Calculated properties

rev-vdW-DF2 run on CdSiTe₂ (P6̄m2), on the lattice of CdSiSe2 (remark: doubtful) finished: density of states N(E) averaged over approximately E_F ± 0.2 eV = 0.142 states/eV per atom
PET-OMAD-S (machine-learned potential) run on Cd4Zn2S3Se3 (P3m1) finished: lowest q = 0 optical phonon frequency ν_opt (minus sign if imaginary) = 24.08 cm-1